orthorhombic GdMnO3 by Meep, on r2SCAN+U with the gap of HSE06 → extinction ratio of the wire grid at 193 nm 27.9 dB, 193 nm transmittance as a wire-grid polarizer 26 %
Tl2PbO4 (No. 227) by Meep, on r2SCAN with the gap of HSE06 → extinction ratio of the wire grid at 193 nm 45.6 dB, 193 nm transmittance as a wire-grid polarizer 28 %
scheelite-type TbCrO4, gap: own, wavelength: 193, period: 100, width: 30, height: 150 by Meep, on r2SCAN+U → extinction ratio of the wire grid at 193 nm 38.4 dB, 193 nm transmittance as a wire-grid polarizer 25 %
CaIrGa (No. 62) by Meep, on r2SCAN → extinction ratio of the wire grid at 193 nm 14.3 dB, 193 nm transmittance as a wire-grid polarizer 25 %